Computed values

DD-r²SCANH predicts that BeB2C2 [Cc] has a DD-r2SCANH minimum direct gap minus fundamental gap of 0.02 eV.
r²SCAN+rVV10 gives K2SrI4 [Imma, orthorhombic] a total magnetic moment per atom of 0.00 μ_B/atom.
Experimentally, RuMo2Se4 (Chevrel phase, R-3) has a band gap of 1.3 eV. HSE06 predicts that RuMo2Se4 [P-1, triclinic] has a calculated bandgap energy of 0.92 eV.
r2SCAN gives SmCd3 [I4/mmm, tetragonal] a formation energy from the elements of -0.30 eV per atom.
r2SCAN predicts that SrBiF7 [P21, monoclinic] has an average volume per atom of 17.2 Å³ per atom.
r²SCAN+U+rVV10 predicts that MnTiI2Cl2 [P2/m, monoclinic] has a formation energy from the elements of -1.34 eV per atom.
r²SCAN+rVV10 gives KTeO3 [Fm-3m, cubic] a total magnetic moment per atom of 0.00 μ_B/atom.
r²SCAN+U gives Rb2MnPtF6 [I4/mmm, tetragonal] a total magnetic moment per atom of 0.00 μ_B/atom.
r²SCAN+U predicts that Mn2TiO6 [C2/m, monoclinic] has an average volume per atom of 10.2 Å³ per atom.
r²SCAN+rVV10 predicts that ScPuS3 [Pnma, orthorhombic] has a D_calc of 5.91 g cm⁻³, a decomposition energy ΔEd (compound minus competing phases) of 12 meV per atom and a cohesive energy per atom of 5.60 eV per atom.
HSE06 predicts that Ra2CrTaO6 [Fm-3m] has a total magnetic moment per atom of 0.00 μ_B/atom.
r2SCAN gives Sr2LuTaO6 [R-3, rhombohedral] a D_calc of 7.54 g cm⁻³, a decomposition energy ΔEd (compound minus competing phases) of 7 meV per atom and a cohesive energy per atom of 6.77 eV per atom.
HSE06 gives MgCdS2 [F-43m] a calculated bandgap energy of 3.00 eV.
HSEsol predicts that AgSnSe2 [I41/amd] has an average volume per atom of 22.2 Å³ per atom.
HSE06 gives RbNbS2 [P63/mmc, hexagonal] a calculated bandgap energy of 1.15 eV.
G0W0 with the Bethe-Salpeter equation (from r²SCAN) gives layered antiperovskite Li7O2Br3 (remark: estimated for the indirect exciton, with the direct one at 6.73 eV) a calculated optical energy gap from BSE on top of G0W0 of 6.39 eV.